| compound | space group | theory | V/N [Å³/atom] |
|---|---|---|---|
| KLuHf2O6 | Pmn21 | PBE | 13 |